First-principles data

With r2SCAN+rVV10, we obtain for the Mo adatom on pseudomorphic 2 ML Cu/Ru(0001) (remark: a lower site may have been missed; the adatom is metastable, as it's lower once it enters or rearranges the surface; functionals disagree on its spin; the added element's arrangement is assumed) a d_min(adatom–Cu) at the lowest-energy adsorption site of 2.46 Å, an adatom z coordinate at its ground-state site, with the clean surface's topmost atom at z = 0 of 1.35 Å, a net Bader charge at the lowest-energy adsorption site of 0.42 e and a Hirshfeld spin moment (absolute value) of the adsorbed atom at its global-minimum adsorption site of 3.60 μB.

Calculations on a single Ru adatom on Cu(100) with Pd in a quarter of its top layer with r2SCAN+rVV10 (remark: the added element's arrangement is assumed) yield a d_min(adatom–Cu) at the lowest-energy adsorption site of 2.43 Å, an adatom z coordinate at its ground-state site, with the clean surface's topmost atom at z = 0 of 1.59 Å, a net Bader charge at the lowest-energy adsorption site of 0.09 e and a Hirshfeld spin moment (absolute value) of the adsorbed atom at its global-minimum adsorption site of 2.50 μB.